{"formula": "CaIrPb2", "sg": "Cmcm, No. 63", "case": "+2% biaxial strain in the (001) plane, other dimensions held", "xc": "vdW-DF-cx", "calculated band gap [eV]": 0.00}